First-principles data

| compound | system | method | remark | internuclear distance of the carbon-hydrogen bond [angstrom] | internuclear distance of the carbon-gallium bond [angstrom] | height along the surface normal, measured from the adsorbate-free slab's topmost heavy atom [angstrom] |
|---|---|---|---|---|---|---|
| bare amorphous Al2O3 | C atom (bonded to 3 H and Ga; one of 2 alike) of intact adsorbed GaMe3, coverage 0.90 per nm² | r2SCAN+rVV10 | one small patch, and a learned potential made the glass; partly dissociated, with a bond stretched by over 18%; at best metastable, as a reacted form is lower | 1.09 | 1.94 | 2.4 |